| crystal | symmetry | case | observed | functional | remark | result |
|---|---|---|---|---|---|---|
| CdZrO3 | Pnma | - | - | DFT-PBEsol | doubtful | direction-averaged hole mass mh (harmonic mean) 4.284 m_e |
| wurtzite gallium monoarsenide | P6₃mc | biaxially strained by -1.5% in the (11-20) plane | unstrained GaAs (F-43m): hole mass 0.5 m_e (298 K) | DFT (LDA) | - | direction-averaged hole mass mh (harmonic mean) 0.098 m_e; E_strain 5.018 meV atom⁻¹; half-trace of the in-plane stress tensor (compression negative) -2.419 GPa |
| ordered YSc₀.₅In₀.₅N₂ | Pmmm | in the Y₂ScGaN₄ lattice | - | DFT (r2SCAN) | - | direction-averaged hole mass mh (harmonic mean) 0.390 m_e |
| HgZn4SeTe4 | Cm | - | - | vdW-DF-cx | - | direction-averaged hole mass mh (harmonic mean) 0.402 m_e |
| As₂SSe₂ | R-3m | - | - | rev-vdW-DF2 | - | direction-averaged hole mass mh (harmonic mean) 0.199 m_e; isotropic shear modulus μ (Hill approximation) 27.63 GPa; Hill-averaged Young's modulus 67.85 GPa; elastic stiffness constant C11 120.3 GPa; elastic stiffness constant C12 26.87 GPa |
| BiNbO₄ (bismuth orthoniobate) | Cmc2₁ | - | - | rSCAN | - | direction-averaged hole mass mh (harmonic mean) 1.482 m_e |
| HfZrSnO6 | I4mm | - | - | r2SCAN+rVV10 | - | direction-averaged hole mass mh (harmonic mean) 0.886 m_e |
| C₄Br₄S₃ | P-1 | +1.5% biaxial strain parallel to (010), zero out-of-plane strain | - | r2SCAN+D3(BJ) | doubtful | direction-averaged hole mass mh (harmonic mean) 2.977 m_e |
| C₂H₂N₄O₁₂ | P2₁/c | - | - | DFT (r2SCAN) | doubtful | direction-averaged hole mass mh (harmonic mean) 4.001 m_e |
| Bi₄SnS₇ | Cm | uniaxial strain ε = -4.5% along [100] | - | WC | - | direction-averaged hole mass mh (harmonic mean) 0.311 m_e |
| Y₂O₂Te (yttrium oxytelluride) | I4/mmm | +2% biaxial strain parallel to (110), zero out-of-plane strain | - | DFT (r2SCAN) | - | direction-averaged hole mass mh (harmonic mean) 0.451 m_e; E_strain 9.184 meV atom⁻¹; half-trace of the in-plane stress tensor (compression negative) 3.670 GPa |
| GaAl₂Te₃ | C2/m | - | - | MGGAC | - | direction-averaged hole mass mh (harmonic mean) 0.643 m_e |
| Mg2Y2O5 | P63/mmc | - | - | vdW-DF2 | doubtful | direction-averaged hole mass mh (harmonic mean) 1.520 m_e |
| Ag₂PbC₂O₆ | P-3 | - | - | r2SCAN+rVV10 | doubtful | direction-averaged hole mass mh (harmonic mean) 3.409 m_e |
| Mg2Lu2O5 | P63/mmc | - | - | SCAN | - | direction-averaged hole mass mh (harmonic mean) 1.616 m_e; median energy of optical transitions 9.616 eV |
| AlVO₄ (aluminium orthovanadate) | Cmcm | - | - | DFT (r2SCAN) | - | direction-averaged hole mass mh (harmonic mean) 1.935 m_e |